First-principles data

Compound & Space group & Case & Theory & Remark & Result & measured \\
\hline
orthorhombic CrTi$_{2}$N$_{3}$ (001) & #71 & slab thickness = 8.8 Å & GGA-PBEsol & - & density of electronic states g(E) within roughly 0.2 eV on either side of the Fermi level 0.412 states/eV per atom; spin polarisation near the Fermi level 6.54 %; maximum local spin moment 2.098 μ_B & - \\
Sn3S5Se & P3m1 & Te substituting for S (site 1 of 5), 1 in 20 & PET-OMat-S (machine-learned potential) & doubtful: it includes the strain energy of another functional's geometry & ΔE$_{sub}$ 0.64 eV & - \\
hexagonal AcBa$_{3}$ & #194 & neutral Ba vacancy defect, supercell size: 24 atoms & GGA-PBEsol & - & density of electronic states g(E) within roughly 0.4 eV on either side of the Fermi level 1.723 states/eV per atom & - \\
stishovite (SiO2) & P42/mnm & neutral Si vacancy, 24-atom cell & WC & doubtful: the moment doesn't fit the electron count, so bands are partly filled on this k-mesh & total spin moment per cell 3.097 μ_B; maximum local spin moment 0.513 μ_B & - \\
Sn3N4 & P31c & Bi substituting for Sn (site 1 of 2), 1 in 12 & GGA-PBEsol & doubtful & total spin moment per cell 0.387 μ_B; maximum local spin moment 0.079 μ_B & - \\
rhombohedral Pb$_{3}$MgSe$_{4}$ & #166 & neutral native Pb interstitial, supercell size: 32 atoms & PBE0 & - & calculated widest band gap in the vicinity of the Fermi level 1.022 eV; calculated electronic gap between occupied and empty levels 1.022 eV & - \\
tetragonal Ni$_{2}$Co$_{2}$Fe & #139 & - & PET-OMat-S (machine-learned potential) & - & volume per atom 11.0 Å3/atom & - \\
monoclinic HfO$_{2}$ & #14 & neutral Hf vacancy defect, supercell size: 24 atoms & r2SCAN+D3(BJ) & - & calculated widest band gap in the vicinity of the Fermi level 3.602 eV; calculated electronic gap between occupied and empty levels 0.000 eV & undoped HfO2 (monoclinic, P21/c): band gap 5.7 eV \\
AlB2-type TiB$_{2}$ & - & neutral C interstitial, supercell size: 24 atoms & r²SCAN & - & maximum host-atom displacement 0.144 angstrom & - \\
cubic PdTe$_{2}$ (111) & #205 & slab thickness = 7.6 Å & r²SCAN & - & surface energy per unit area 0.47 J/m2 & - \\
orthorhombic ordered PdGe$_{0.5}$Si$_{0.5}$ (100) & #31 & slab thickness = 5.2 Å & GGA-PBEsol & - & average nearest-neighbour interatomic distance 2.408 angstrom; distance between the top and bottom atomic planes of the slab 3.397 angstrom; shortest interatomic distance d$_{min}$ 2.369 angstrom & - \\
CrTiHfN3 & I4mm & - & PET-OMat-S (machine-learned potential) & - & min. optical phonon freq. at Γ (imag. as negative) 115.5 cm⁻¹ & - \\
orthorhombic ordered W$_{0.5}$Mo$_{0.5}$Si$_{2}$ (100) & #65 & slab thickness = 9.1 Å & GGA-PBEsol & doubtful: it includes the strain energy of another functional's geometry & surface energy per unit area 2.50 J/m2 & - \\
tetragonal AlTa (110) & #123 & slab thickness = 7.9 Å & GGA-PBE & doubtful: it includes the strain energy of another functional's geometry & surface energy per unit area 2.02 J/m2 & - \\
trigonal CdSiMoO$_{6}$ & #149 & neutral native Si interstitial, 27-atom supercell, referenced to the pure elements & GGA-PBEsol & doubtful & formation energy E$_{f}$ -1.83 eV & - \\
hexagonal CuRh (11-20) & #187 & slab thickness = 6.7 Å & GGA-PBE & - & density of electronic states g(E) within roughly 0.2 eV on either side of the Fermi level 1.487 states/eV per atom & - \\
monoclinic AuNaO$_{2}$ & #12 & - & LDA & doubtful: it includes the strain energy of another functional's geometry & E$_{f}$ -1.00 eV/atom & - \\
rhombohedral CrCuS$_{2}$ (11-20) & #160 & slab thickness = 6.9 Å & GGA-PBEsol & - & workfunction 4.89 eV & - \\
bcc Au & - & - & GGA-PBE & - & a 3.301 angstrom; density 18.18 g/cc; average nearest-neighbour interatomic distance 2.859 angstrom; mean Au–neighbor distance (8 nearest neighbors) 2.859 angstrom & Au (native gold, Fm-3m): density 19.3 g/cm³ \\
hexagonal BaSi$_{2}$ (11-20) & #191 & slab thickness = 12.3 Å & LDA & - & calculated bandgap energy 0.00 eV & bulk BaSi2 (orthorhombic, BaSi2 type, Pnma): band gap 1.3 eV (300 K, indirect; one of two listed values) \\
SnZnSe2 & R3m & sheet, 3 layers & PBE+D3(BJ) & - & cleavage energy E$_{cl}$ 0.44 J/m2 & - \\
Bi2Te3-type In$_{2}$Te$_{3}$ & - & 2D form, 1 ML & PBE+D3(BJ) & - & average nearest-neighbour interatomic distance 2.930 angstrom; vertical height h between the lowest and highest atoms 7.059 angstrom; a 4.208 angstrom & - \\
pyrite-type PdSe$_{2}$ & - & Au incorporated on the Pd sublattice, on 1 of 8 sublattice sites & GGA-PBE & - & density of electronic states g(E) within roughly 0.4 eV on either side of the Fermi level 0.564 states/eV per atom & - \\
Ga2AlP3 & Imm2 & neutral P-on-Al antisite, 30-atom cell, from the pure elements & GGA-PBEsol & - & formation energy E$_{f}$ 3.05 eV & - \\
SnGe3S4Se4 & - & sheet & GGA-PBE & - & average nearest-neighbour interatomic distance 2.519 angstrom; vertical height h between the lowest and highest atoms 2.964 angstrom; a 7.211 angstrom; mean Sn–neighbor distance (6 nearest neighbors) 2.628 angstrom; mean Ge–neighbor distance (6 nearest neighbors) 2.528 angstrom & - \\
tetragonal TaZr$_{2}$C$_{2}$N (001) & #139 & slab thickness = 20.5 Å & PET-MAD-S 1.6 (machine-learned potential) & - & surface energy per unit area 1.87 J/m2 & - \\
W2MoSi3Ge3 & C2 & - & HSE & doubtful: it includes the strain energy of another functional's geometry & excess enthalpy over a mechanical mixture of C222 W$_{2}$MoSi$_{6}$ and C222 W$_{2}$MoGe$_{6}$ 30.75 meV/atom & - \\
orthorhombic BiSrBa (010) & #44 & slab thickness = 10.6 Å & GGA-PBE & doubtful & workfunction 2.32 eV & - \\
tetragonal PtK$_{3}$O$_{2}$ & #136 & - & rev-vdW-DF2 & - & calculated bandgap energy 0.00 eV & - \\
trigonal ordered In$_{0.125}$Ga$_{0.875}$N & #156 & neutral N vacancy defect (site 3 of 8), 48-atom supercell, referenced to the pure elements & MACE-MPA-0 (machine-learned potential) & - & formation energy E$_{f}$ 3.38 eV & - \\
HfSnS4 & Imma & neutral H interstitial, 24-atom cell, from the pure elements & GGA-PBE & - & formation energy E$_{f}$ 0.00 eV & - \\
triclinic ordered Hf$_{0.5}$Zr$_{0.5}$WN$_{2}$O$_{2}$ & #1 & - & LAK & doubtful & hole effective mass (harmonic mean over directions) 1.429 m_e & - \\